Computed values

## monoclinic HfO$_2$, C$_{\mathrm{O}}$ defect, 3-fold Hf-coordinated O site, mean distance 2.08 Å, total magnetic moment 1 μB for q = +3 and 0 μB for q = +2
r2SCAN meta-GGA results
remark: it has rearranged away from the named sites; one charge is never the lowest (negative U); the spin is unsure; such barriers missed their lab check, and real ones can be far lower
classical electron capture barrier at charge +3 from the configuration coordinate diagram: 0.54 eV
Marcus activation energy for electron capture by the defect in charge state +3: 0.36 eV